amorphous Ga-Zn-O with Ga:Zn = 1:2, O atom (bonded to 2 Ga and 1 Zn; 3.70 Å from the defect) at interstitial H (charge -1; as a hydroxyl; nearest metals Ga at 2.5 Å, Zn at 2.6 Å, Zn at 2.7 Å, Zn at 2.8 Å and Ga at 2.8 Å)
functional: LAK on r2SCAN geometries
remark: such values missed their lab check; a learned potential made the glass; metals trap two of the electrons, and in HSE06 such forms are almost never as stable as charge +1
electric quadrupole coupling constant C_Q of the O-17 nucleus: 4.84 MHz

β-Ga2O3, Hf_Ga–Ca_Ga, charge +1, spin 1/2, on the Ga site with 6 O at a mean 2.00 Å and the Ga site with 6 O at a mean 2.00 Å, about C1 symmetry, nucleus: Ga with 6 O at 1.93 to 2.07 Å, 2.07 Å from the atom with the most spin
functional: PBEsol on HSE06 geometries
remark: the isotropic part lacks core polarization
⁶⁹Ga isotropic hyperfine coupling: -36.6 MHz
Ga-69 dipolar hyperfine constant A_dip (A∥ = A_iso + 2A_dip): -0.35 MHz

substitutional Cl at the O site in a-InGaZnO with In:Ga:Zn = 1:1:2, at an O site originally bonded to In at 2.04 Å, Zn at 2.07 Å, Zn at 2.10 Å, In at 2.17 Å
functional: HSE06
remark: a learned potential made the glass; not checked against measurements; one site in one model; includes a lasting rearrangement of the glass
energy of the oxygen vacancy filling reaction with half a molecule of Cl2 (defect charge 0 unfilled and +1 filled, Fermi level at the conduction band minimum, negative if favoured): -2.22 eV
energy of the oxygen vacancy filling reaction with half a molecule of Cl2 (defect charge +2 unfilled and +1 filled, Fermi level at the conduction band minimum, negative if favoured): -3.55 eV

short-circuited TiN(111)/HfO2(001)/TiN(111) capacitor with a polar Pca2_1 film and Ti-terminated electrodes, 8 cation planes thick, rock-salt TiN strained to fit the film, abrupt single-domain model, polarization counted from cubic fluorite, with 1/2 O removed and 1/2 F added for each outermost cation at its top interface, polarized away from the top interface
functional: r2SCAN+rVV10
remark: not checked against measurements
change in electron barrier height at the top interface relative to the stoichiometric interface: 0.19 eV

V_Si-2H complex near the HfSiO4/Si(001) interface, 3.1 Å into the Si from interface 1, the upper (001) face of Si against HfSiO4
functional: r²SCAN
remark: one site in one model; one charge is only metastable; the same calculation in HSE06 missed its lab check
+2/+1 trap level above the silicon valence band edge: -0.22 eV
-1/-2 trap level above the silicon valence band edge: 1.20 eV

sphalerite (ZnS), point defect Re_Zn
functional: DD-RSH-CAM
remark: spin-orbit coupling matters here, and is left out; less sure for a partly filled d or f shell
(+3/+2) defect level above the top of the valence band: 0.46 eV
(+3/+2) defect level below the bottom of the conduction band: 3.63 eV
(+2/+1) defect level above the top of the valence band: 1.04 eV
(+2/+1) defect level below the bottom of the conduction band: 3.05 eV
(+1/0) defect level above the top of the valence band: 2.35 eV
donor ionization energy (+1/0): 1.74 eV

excess Mo atom in non-crystalline Hf2Si2O5N2, charge +3, Fermi level at mid-gap, mean over cells' lowest sites
functional: PBEsol on r2SCAN geometries
remark: not checked against measurements; a learned potential made the glass
E_sol (ref. bulk Mo): 2.65 eV
solution energy relative to a free Mo atom: -4.47 eV

R3m phase of InGaZnO4 with hafnium impurities occupying 4% of the zinc lattice sites (4.9×10²⁰ per cm³), crystal with Ga and Zn in separate layers, periodic array of neutral dopants, at the undoped r2SCAN lattice, no spin-orbit coupling
functional: TASK on r2SCAN geometries
remark: the same calculation in HSE06 missed its lab check
calculated ΔEg on doping (host-like band edges): -0.034 eV